DFT results

Calculations on Os on Si's site in beta-Si3N4 in P63/m (net spin 2 μB at charge +2 and 1 μB at charge +1) with DD-r2SCAN (remark: the spin is unsure; such values missed their lab check) yield a structural relaxation energy of the q = +2 state from the atomic positions of the q = +1 state of 0.57 eV, a Huang–Rhys factor for lattice relaxation after the charge-state change +1 → +2, evaluated in charge state +2 of 6.9, an accepting-mode phonon energy ħΩ for charge state +2, along the +2/+1 configuration coordinate of 68 meV, a structural relaxation energy of the q = +1 state from the atomic positions of the q = +2 state of 0.59 eV, a Huang–Rhys factor for lattice relaxation after the charge-state change +2 → +1, evaluated in charge state +1 of 7.0 and an accepting-mode phonon energy ħΩ for charge state +1, along the +2/+1 configuration coordinate of 70 meV.
Calculations on a surface Mo atom (bonded to 10 Mo, and to N and Ta of the adsorbate; 0.2 Å above the adsorbate-free surface's top heavy atom) beside the adsorbed product of the step Ta(NMe2)5 → Ta(NMe2)4* + NMe2* on clean Mo(110) surface (adsorption density 0.89 nm⁻²) with r2SCAN+rVV10 (remark: the product may have lower forms) yield a length of the shortest molybdenum–molybdenum bond of 2.68 Å, a longest Mo–Mo bond length of 3.23 Å, a bond length between surface Mo and adsorbate N of 2.24 Å and a bond length between surface Mo and adsorbate Ta of 2.79 Å.
With r2SCAN meta-GGA, we obtain for H on O's site in a stack of monoclinic HfO2(010) between Pt(111) electrodes (1.7 Å from the electrode's outer plane at interface 1, at a site bonded to 2 Hf + 1 Pt, 9.4×10¹³ per cm²) (remark: one site in one model; not checked against measurements) a defect formation energy at the electrode Fermi level, referenced to H2 and O2 molecules of 2.28 eV.
Calculations on the etch step *NH + HBr(g) → Br (on 1 Ga) + *NH-H (HBr splitting its H-Br bond) on GaN(10-10) with all outermost Ga and N atoms singly capped by F and H respectively (0.99 nm² supercell) with r2SCAN+rVV10 yield a slab HOMO energy vs. vacuum before the reaction step of -8.09 eV, an E_LUMO (slab, before reaction, vs. vacuum) of -5.20 eV and a transition-state shift in the cell's outward dipole moment, referenced to the surface before the step of -0.08 e Å.
With r2SCAN+rVV10, we obtain for the etch step (*Si)2(*SiH)SiF + HF(g) + H2O(g) → (*Si)2SiF2 + *SiH2 + H2O(g) (HF breaking the Si-Si dimer bond, with H2O as the proton's relay) on Si(100)-(2×1), with one H on each dimer atom (1.18 nm² cell) a length of the newly formed Si-F bond in the product of 1.60 Å and a length of the newly formed Si-H bond in the product of 1.48 Å.
With scalar-relativistic r2SCAN, we obtain for an isolated pair of neutral Hf and Au atoms (lowest electronic state found, spin-unrestricted) an excess of α over β electrons at an interatomic distance of 1 Å of 3, an excess of α over β electrons at an interatomic distance of 1.1 Å of 3, an excess of α over β electrons at an interatomic distance of 1.2 Å of 3, an excess of α over β electrons at an interatomic distance of 1.3 Å of 3, an excess of α over β electrons at an interatomic distance of 1.4 Å of 3 and an excess of α over β electrons at an interatomic distance of 1.5 Å of 3.
With DD-RSH-CAM, we obtain for interstitial N in WO3 in P21/c (remark: a lower state may be missing; this method missed its lab check) a (+3/+1) charge transition level above the VBM of 2.87 eV, a (+3/+1) charge transition level below the CBM of 1.00 eV, a (+1/0) charge transition level above the VBM of 3.03 eV and a donor ionization energy (+1/0) of 0.84 eV.
Calculations on gaseous SiCl2(OSiMe3) (name: dichloro(trimethylsiloxo)silicon) with ωB97M-V without VV10//ωB97X-D3(BJ) yield a permanent electric dipole moment of 2.05 D.
With ωB97M-V/SMD//B3LYP-D4, we obtain for the oxidative attack of ClO⁻ on the Si–Si bond of the Si(OH)3–SiH3 cluster model of Si in water (one-step oxidation, [etchant] = 1 M, 3 extra explicit H2O) (remark: this method missed its lab check) a ΔE‡_elec(gas) contribution to ΔG‡ (25 °C) of -88.1 kJ/mol, a continuum solvation correction ΔΔG_solv to the free-energy barrier at 25 °C of 51.5 kJ/mol, a ZPE part of the Gibbs barrier (25 °C) of 13.1 kJ/mol, a thermal enthalpy contribution to ΔG‡ at 25 °C of -3.0 kJ/mol and a −TΔS contribution to ΔG‡ at 25 °C of 61.2 kJ/mol.
Calculations on t-Hf0.5Zr0.5O2 (space group P42/nmc) with 6.25% La on cation sites, 1.56% compensating V_O and 1.56% uncompensated V_O, each per O site (fully relaxed Hf15Zr15La2O62 supercell, one special quasi-random structure) with r2SCAN+rVV10 (remark: the tetragonal cell is distorted, and is tetragonal only on average) yield an effective coordination number of lanthanum of 7.2, a mean La bond length of 2.425 Å, an effective coordination number of hafnium of 6.3, a mean Hf bond length of 2.121 Å, an effective coordination number of zirconium of 6.7 and a mean Zr bond length of 2.164 Å.
With TASK on r2SCAN geometries, we obtain for ZnO (P63mc) with Si on 2.78% of the Zn sites (1.2×10²¹ cm⁻³) (periodic array of neutral dopants, at the undoped r2SCAN lattice, no spin-orbit coupling) (remark: not checked against measurements) an electron–dopant scattering potential (rms matrix element × cell volume) for states 0.60 Å⁻¹ apart and 1.05 eV from the band edge of 38 eV Å³.
Calculations on a substrate-free HfO2 film with a thickness of 6 cation layers, cut parallel to the (001) plane of the polar Pca21 crystal (polar axis c, each side gains 2 HCl for every 26 Å² cell, face names follow the film's polarization when cut) with r2SCAN+rVV10 (remark: not checked against measurements) yield a parent-crystal ΔE vs. bulk monoclinic (P21/c) of 44.8 meV per cation.